Computed values

transition-state theory on PBEsol gives a lone Cu adatom on a double pseudomorphic Co layer supported on Cu(111) (remark: not checked against measurements; the added element's arrangement is assumed; only a scale, as the barrier is under 3 kT) a Γ$_{hop}$ per path in the easiest direction at 100 °C of 1.3e+11 s⁻¹, a Γ$_{hop}$ per path in the easiest direction at 250 °C of 2.8e+11 s⁻¹ and a Γ$_{hop}$ per path in the easiest direction at 400 °C of 4.3e+11 s⁻¹.